{"formula": "Fe cluster with 3 atoms on Ru(0001)", "case": "most favorable lying-down configuration", "xc": "r2SCAN+rVV10", "remark": "its magnetic state differs between methods", "shortest Fe-Fe distance within the cluster [Å]": 2.76, "shortest distance to a surface Ru atom [Å]": 2.43, "net Bader charge on the cluster [e]": 0.99, "net Hirshfeld spin moment on the cluster [μB]": 10.2, "adhesion energy against the free cluster frozen in this shape (positive if bound) [eV]": 10.03}
{"formula": "gaseous PdH(acac)", "case": "name: (acetylacetonato)hydridopalladium", "xc": "binary-encounter-Bethe (BEB) theory on Hartree-Fock orbitals with an ωB97M-V threshold", "remark": "not checked against measurements; Hartree-Fock's electronic state may differ from DFT's", "total electron-impact ionization cross section at 70 eV [Å²]": 18.8, "total electron-impact ionization cross section at 100 eV [Å²]": 18.9, "total electron-impact ionization cross section at 200 eV [Å²]": 15.7, "total electron-impact ionization cross section at 500 eV [Å²]": 9.60, "total electron-impact ionization cross section at 1000 eV [Å²]": 5.92}